We ran DFT (r2SCAN) on cubic Nd2O3 (space group Ia-3) and found that its wavenumber ν̃ of the most intense IR line is 253 cm-1, its intensity of the strongest IR band is 1805 km/mol, its combined IR intensity of all vibrational modes is 4313 km/mol and its highest infrared-active longitudinal optical mode frequency is 567 cm-1. When Sr3WO6 (space group R-3) is calculated with DFT (r2SCAN), the wavenumber ν̃ of the most intense IR line is 338 cm-1, the intensity of the strongest IR band is 3321 km/mol, the combined IR intensity of all vibrational modes is 9288 km/mol and the highest infrared-active longitudinal optical mode frequency is 682 cm-1. When tetragonal BaSr2CoO5 (space group I4/mcm) is calculated with r2SCAN+U and HSE06, the wavenumber ν̃ of the most intense IR line is 665 cm-1, the intensity of the strongest IR band is 993 km/mol, the combined IR intensity of all vibrational modes is 5395 km/mol and the highest infrared-active longitudinal optical mode frequency is 746 cm-1. When monoclinic SrPd(SeO3)2 (space group C2/c) is calculated with DFT (r2SCAN), the wavenumber ν̃ of the most intense IR line is 628 cm-1, the intensity of the strongest IR band is 1607 km/mol, the combined IR intensity of all vibrational modes is 4985 km/mol and the highest infrared-active longitudinal optical mode frequency is 862 cm-1. We ran r2SCAN+U and HSE06 on rhombohedral MnTi3V2(PO4)6 (space group R3) and found that its wavenumber ν̃ of the most intense IR line is 911 cm-1, its intensity of the strongest IR band is 6851 km/mol, its combined IR intensity of all vibrational modes is 46141 km/mol and its highest infrared-active longitudinal optical mode frequency is 1287 cm-1. We ran r2SCAN+U and HSE06 on triclinic BiNiO(AsO4) (space group P-1) and found that its wavenumber ν̃ of the most intense IR line is 788 cm-1, its intensity of the strongest IR band is 891 km/mol, its combined IR intensity of all vibrational modes is 5506 km/mol and its highest infrared-active longitudinal optical mode frequency is 886 cm-1. When monoclinic CaYAuTe3 (space group P2_1/m) is calculated with r2SCAN+rVV10 and r2SCAN, the wavenumber ν̃ of the most intense IR line is 159 cm-1, the intensity of the strongest IR band is 517 km/mol, the combined IR intensity of all vibrational modes is 1517 km/mol and the highest infrared-active longitudinal optical mode frequency is 201 cm-1. When BaYAgSeS2 (space group Cmcm) is calculated with r2SCAN+rVV10 and r2SCAN, the wavenumber ν̃ of the most intense IR line is 157 cm-1, the intensity of the strongest IR band is 775 km/mol, the combined IR intensity of all vibrational modes is 1975 km/mol and the highest infrared-active longitudinal optical mode frequency is 284 cm-1. When rutile MgF2 (space group P4_2/mnm) is calculated with DFT (r2SCAN), the wavenumber ν̃ of the most intense IR line is 461 cm-1, the intensity of the strongest IR band is 324 km/mol, the combined IR intensity of all vibrational modes is 804 km/mol and the highest infrared-active longitudinal optical mode frequency is 623 cm-1. We ran r2SCAN and HSE06 on GdCuO3 (space group Pnma) and found that its wavenumber ν̃ of the most intense IR line is 399 cm-1, its intensity of the strongest IR band is 444 km/mol, its combined IR intensity of all vibrational modes is 2853 km/mol and its highest infrared-active longitudinal optical mode frequency is 673 cm-1. We ran DFT (r2SCAN) on In2TeO6 (space group P321) and found that its wavenumber ν̃ of the most intense IR line is 457 cm-1, its intensity of the strongest IR band is 904 km/mol, its combined IR intensity of all vibrational modes is 6151 km/mol and its highest infrared-active longitudinal optical mode frequency is 757 cm-1. When monoclinic MgTeO4 (space group P2/c) is calculated with DFT (r2SCAN), the wavenumber ν̃ of the most intense IR line is 421 cm-1, the intensity of the strongest IR band is 693 km/mol, the combined IR intensity of all vibrational modes is 3856 km/mol and the highest infrared-active longitudinal optical mode frequency is 852 cm-1.